In$_{5}$AgSe$_{8}$ (P$\bar{4}$2m) | r2SCAN+rVV10 | high-frequency edge of the phonon DOS: 239 cm-1 | frequency of the highest longitudinal optical (LO) mode at the Γ point: 237 cm-1 | first moment of the normalized phonon density of states: 131 cm-1 | Θ$_{D}$ from the first moment of the phonon DOS: 251 K | largest frequency gap in the phonon band structure: 10 cm-1 | zero-point energy correction: 24.3 meV atom⁻¹